Simulation summary

junction between InAs and In$_{0.875}$Al$_{0.125}$As$_{0.5625}$P$_{0.4375}$, (001) orientation, at the in-plane lattice constant of InAs
functional: HSE06 + spin-orbit coupling
electron barrier from the first layer into the second: 0.359 eV
hole barrier from the first layer into the second: 0.120 eV
calculated first layer's gap: 0.300 eV
calculated second layer's gap: 0.779 eV

La$_{0.6}$Ta$_{0.4}$O$_{1.9}$/4H-SiC stack
functional: dielectric-dependent PBE0
remark: a learned potential made the glass
calculated insulator gap: 5.874 eV

Zr on Si(001)
functional: r2SCAN meta-GGA
interface energy: -3.03 J/m²

HfO$_{2}$ (001) (P4$_{2}$/nmc)/Te (10$\bar{1}$0) (P3$_{1}$21)
functional: r²SCAN+rVV10 with HSE06 band edges
valence offset (film less substrate): -3.63 eV
conduction offset (film less substrate): 2.26 eV

NiTe$_{2}$ (0001) (P$\bar{3}$m1) covered by NiGe (101) (Pnma)
functional: r²SCAN+rVV10
work of separation: 1.53 J/m²
shortest distance across: 2.51 Å
contact potential: 0.04 eV

RbO (011) (Immm)/Nb$_{2}$O$_{5}$ (100) (C2/c)
functional: r²SCAN+rVV10 with HSE06 band edges
valence offset (film less substrate): 3.28 eV
conduction offset (film less substrate): 2.67 eV

Ca$_{5}$Ge$_{3}$–SiGe (110) interface
functional: r2SCAN meta-GGA
interface energy: 0.34 J/m²

Mo$_{2}$C (010) (Pbcn) covered by Ru (0001) (P6$_{3}$/mmc)
functional: r²SCAN+rVV10
work of separation: 5.12 J/m²
shortest distance across: 2.07 Å
contact potential: 0.75 eV